According to HISS, Ag2ZnPbTe4 (I-42m, #121) (external pressure of 3 GPa) has a V/N of 31 Å3/atom.
According to DFT (PBEsol), RuIn3 (P4_2/mnm, #136) ((110)-plane biaxial strain: -1.2%) has a V/N of 22 Å3/atom.
At the HSE06 hybrid DFT level, Pb4Se3S5 (Cm, #8) shows a V/N of 28 Å3/atom.
At the PET-OMAD-S+D3(BJ) (machine-learned potential) level, NaLuTe2 (R-3m, #166) shows a V/N of 28 Å3/atom.
According to r2SCAN meta-GGA, NbRu3Si2 (P4/mmm, #123) has a V/N of 13 Å3/atom.
At the MACE-MPA-0 (machine-learned potential) level, Be2CdZnSe4 (P3m1, #156) shows a V/N of 22 Å3/atom.
At the DFT-LDA level, HfGa2Al (I4/mmm, #139) shows a V/N of 16 Å3/atom.
According to PET-OMat-S (machine-learned potential), MgRuSn (Pmmm, #47) has a V/N of 21 Å3/atom.
At the r2SCAN+D3(BJ)-ATM level, CaMg2ZnBi2N6 (P1) shows a V/N of 15 Å3/atom.
At the BEEF-vdW level, HfPtPdAu (I-4m2) shows a V/N of 17 Å3/atom.
According to HSE06 hybrid DFT, Cs2SnGeF2Br4 (Pm, #6) has a V/N of 32 Å3/atom.
According to r2SCAN meta-GGA, LaAg2Ga2 (I4/mmm, #139) has a V/N of 21 Å3/atom.
According to rVV10, TlIn3F4 (I4mm) has a V/N of 20 Å3/atom.
According to DFT (PBEsol), Hf6CuAg5 (Cmm2, #35) has a V/N of 18 Å3/atom.
According to DFT (PBEsol), CoPSe (P2_13, #198) has a V/N of 14 Å3/atom.
According to r2SCAN meta-GGA, B2AsP (P3m1, #156) (4:4 superlattice) has a V/N of 13 Å3/atom.